DFT results

Task: estimate the LDA result for CdK2Se2O6 (space group R-3m).
Answer: calculated lowest direct bandgap 3.531 eV